{"compound": "elementary step *Ti(NH₂)Br → *Ti(HBr)(NH) on the N/Ti-terminated (100) surface of TiN", "method": "harmonic transition-state theory on RPBE//rev-vdW-DF2", "log10(k_f/s⁻¹) at 200 °C": -15.3, "log10(k_f/s⁻¹) at 300 °C": -10.0, "log10(k_f/s⁻¹) at 400 °C": -6.3, "log10 of the reverse rate constant in s⁻¹ at 300 °C": 12.0}
{"compound": "CNH₂* → NH₂* + C* on Ru(101̄5)", "method": "harmonic transition-state theory on optB88-vdW//rev-vdW-DF2", "remark": "the same calculation in rev-vdW-DF2 missed its lab check on barriers", "log10(k_f/s⁻¹) at 200 °C": 3.8, "log10(k_f/s⁻¹) at 300 °C": 5.5, "log10(k_f/s⁻¹) at 400 °C": 6.7, "base-10 logarithm of the per-site reverse rate constant in s⁻¹ at 300 °C and unit coverages": -0.8}
{"compound": "CH₃C(CH)O* → CH₃C(C)O* + H* on Ni(111)", "method": "harmonic transition-state theory on r2SCAN+rVV10//rev-vdW-DF2", "remark": "the same calculation in rev-vdW-DF2 missed its lab check on barriers", "log10(k_f/s⁻¹) at 200 °C": 6.6, "log10(k_f/s⁻¹) at 300 °C": 7.8, "log10(k_f/s⁻¹) at 400 °C": 8.6, "base-10 logarithm of the per-site reverse rate constant in s⁻¹ at 300 °C and unit coverages": 8.3}
{"compound": "reaction Ti(CH3CH(CH3)O)* + H* → Ti* + CH3CH(CH3)OH* on Si-terminated C54-TiSi2(111)", "method": "harmonic transition-state theory on r2SCAN+rVV10//rev-vdW-DF2", "remark": "the same calculation in rev-vdW-DF2 missed its lab check on barriers; the saddle is only one stage's, and another may be higher; DFT didn't follow the whole path", "log10 of the forward rate coefficient in s⁻¹ per surface site at 200 °C, for unit coverages of the reactants": -8.4, "log10 of the forward rate coefficient in s⁻¹ per surface site at 300 °C, for unit coverages of the reactants": -4.6, "log10 of the forward rate coefficient in s⁻¹ per surface site at 400 °C, for unit coverages of the reactants": -2.0, "base-10 logarithm of the per-site reverse rate constant in s⁻¹ at 300 °C and unit coverages": 11.6}
{"compound": "the reaction SiHI2* → SiI2* + H* on Ru/Si-terminated CsCl-type RuSi(110)", "method": "harmonic transition-state theory on optB88-vdW//rev-vdW-DF2", "remark": "the same calculation in rev-vdW-DF2 missed its lab check on barriers", "log10(k_f/s⁻¹) at 200 °C": 5.7, "log10(k_f/s⁻¹) at 300 °C": 7.1, "log10(k_f/s⁻¹) at 400 °C": 8.1, "base-10 logarithm of the per-site reverse rate constant in s⁻¹ at 300 °C and unit coverages": 10.1}
{"compound": "Al(CH₃)₂ClF(ads) → Al(CH₃)₂F(ads) + Cl(ads) on IrAl(110) with mixed Al/Ir termination", "method": "harmonic transition-state theory on optB88-vdW//rev-vdW-DF2", "remark": "the same calculation in rev-vdW-DF2 missed its lab check on barriers; only an estimate, as no saddle converged", "log10(k_f/s⁻¹) at 200 °C": 7.1, "log10(k_f/s⁻¹) at 300 °C": 8.1, "log10(k_f/s⁻¹) at 400 °C": 8.8, "base-10 logarithm of the per-site reverse rate constant in s⁻¹ at 300 °C and unit coverages": 3.4}
{"compound": "dissociation of adsorbed Si₂H₆ into 2 adsorbed SiH₃ on Mo(110) at a F precoverage of 10.7 nm⁻²", "system": "A = 1.12 nm²", "method": "harmonic transition-state theory on optB88-vdW//rev-vdW-DF2", "remark": "the same calculation in rev-vdW-DF2 missed its lab check on clean surfaces' barriers; the layer rearranges into a higher form than its reference, and a lower one may exist; an adsorbed state may be short-lived; it may split as it lands; the layer has a lower arrangement that the search missed; only an estimate, as no saddle converged; further bonds break past the saddle", "log10(k_f/s⁻¹) at 200 °C": 5.6, "log10(k_f/s⁻¹) at 300 °C": 6.5, "log10(k_f/s⁻¹) at 400 °C": 7.1}
{"compound": "the reaction cyclo[CH2CH2CH2CH2CH2CH2CH2CH2]* → cyclo[CH2CH2CH2CH2CH2CH2CH2CH]* + H* on Ir(211)", "method": "harmonic transition-state theory on optB88-vdW//rev-vdW-DF2", "remark": "the same calculation in rev-vdW-DF2 missed its lab check on barriers", "log10(k_f/s⁻¹) at 200 °C": 9.6, "log10(k_f/s⁻¹) at 300 °C": 10.2, "log10(k_f/s⁻¹) at 400 °C": 10.6, "base-10 logarithm of the per-site reverse rate constant in s⁻¹ at 300 °C and unit coverages": 4.7, "log10 of the reaction probability per incident gas molecule at 300 °C": 0.0}
{"compound": "dissociation of adsorbed OH into adsorbed H and O on Ni/Si-terminated NiSi(111)", "method": "harmonic transition-state theory on optB88-vdW//rev-vdW-DF2", "remark": "the same calculation in rev-vdW-DF2 missed its lab check on barriers", "log10(k_f/s⁻¹) at 200 °C": 3.2, "log10(k_f/s⁻¹) at 300 °C": 4.7, "log10(k_f/s⁻¹) at 400 °C": 5.8, "base-10 logarithm of the per-site reverse rate constant in s⁻¹ at 300 °C and unit coverages": 0.1}
{"compound": "the reaction Ta(CH3O)3(NH)* → Ta(CH3OH)(CH3O)2N* on N-terminated ε-TaN(10-11)", "method": "harmonic transition-state theory on optB88-vdW//rev-vdW-DF2", "remark": "the same calculation in rev-vdW-DF2 missed its lab check on barriers", "log10(k_f/s⁻¹) at 200 °C": 1.1, "log10(k_f/s⁻¹) at 300 °C": 3.3, "log10(k_f/s⁻¹) at 400 °C": 4.9, "log10 of the reverse rate constant in s⁻¹ at 300 °C": 9.6}
{"compound": "Co(CH₃N(CH₃)CH₂CHN(CH₃)CH₃)Cl₂(ad) → CoCl₂(ad) + CH₃N(CH₃)CH₂CHN(CH₃)CH₃(ad) on CoSi₂(111) (Si-terminated)", "method": "harmonic transition-state theory on optB88-vdW//rev-vdW-DF2", "remark": "the same calculation in rev-vdW-DF2 missed its lab check on barriers; a bond is so stretched that an adsorbate may be little more than its pieces; the barrier may be far too high, as the path may not begin at the reactant's lowest pose; no saddle was found on the path", "log10(k_f/s⁻¹) at 200 °C": 6.8, "log10(k_f/s⁻¹) at 300 °C": 8.1, "log10(k_f/s⁻¹) at 400 °C": 9.0}
{"compound": "bond scission of adsorbed Al(C₂H₅)₂I that gives Al(C₂H₅)I* and C₂H₅* on the Al-terminated (110) surface of Al₃Ta", "method": "harmonic transition-state theory on r2SCAN+rVV10//rev-vdW-DF2", "remark": "the same calculation in rev-vdW-DF2 missed its lab check on barriers; no saddle was found on the path", "log10(k_f/s⁻¹) at 200 °C": 10.6, "log10(k_f/s⁻¹) at 300 °C": 11.3, "log10(k_f/s⁻¹) at 400 °C": 11.8, "base-10 logarithm of the per-site reverse rate constant in s⁻¹ at 300 °C and unit coverages": 13.1, "log10 of the reaction probability per incident gas molecule at 300 °C": 0.0}
{"compound": "the reaction CH3OH* → CH3* + OH* on Rh(211)", "method": "harmonic transition-state theory on rev-vdW-DF2", "remark": "this method missed its lab check on barriers; a lower path, on which other bonds change too, may exist", "log10(k_f/s⁻¹) at 200 °C": -0.8, "log10(k_f/s⁻¹) at 300 °C": 1.6, "log10(k_f/s⁻¹) at 400 °C": 3.3, "base-10 logarithm of the per-site reverse rate constant in s⁻¹ at 300 °C and unit coverages": -6.8, "log10 of the reaction probability per incident gas molecule at 300 °C": -7.5}
{"compound": "reaction cyclo[CH2CH2CH2CHCH]* → cyclo[CH2CH2CHCHCH]* + H* on Al-terminated γ-TiAl(110)", "method": "harmonic transition-state theory on optB88-vdW//rev-vdW-DF2", "remark": "the same calculation in rev-vdW-DF2 missed its lab check on barriers", "log10(k_f/s⁻¹) at 200 °C": 1.3, "log10(k_f/s⁻¹) at 300 °C": 3.2, "log10(k_f/s⁻¹) at 400 °C": 4.5, "base-10 logarithm of the per-site reverse rate constant in s⁻¹ at 300 °C and unit coverages": 2.7, "log10 of the reaction probability per incident gas molecule at 300 °C": -8.1}
{"compound": "decomposition of adsorbed SiI₃N(C(CH₃)(NCH₃))(CH₃) to adsorbed Me-amd and SiI₃ on Ni-terminated δ-phase Ni₂Si(100) (lattice parameters b < a < c)", "system": "Me-amd: N,N'-dimethylacetamidinate", "method": "harmonic transition-state theory on RPBE//rev-vdW-DF2", "remark": "a lower, chelated state may have been missed; the path may rise further; only an estimate, as no saddle converged; further bonds break past the saddle", "log10(k_f/s⁻¹) at 200 °C": 11.1, "log10(k_f/s⁻¹) at 300 °C": 11.4, "log10(k_f/s⁻¹) at 400 °C": 11.6}
{"compound": "the reaction CH3C(CH3)OH* → CH3C(CH3)O* + H* on Co(0001)", "method": "harmonic transition-state theory on r2SCAN+rVV10//rev-vdW-DF2", "remark": "the same calculation in rev-vdW-DF2 missed its lab check on barriers", "log10(k_f/s⁻¹) at 200 °C": 6.6, "log10(k_f/s⁻¹) at 300 °C": 7.7, "log10(k_f/s⁻¹) at 400 °C": 8.6, "base-10 logarithm of the per-site reverse rate constant in s⁻¹ at 300 °C and unit coverages": -2.8}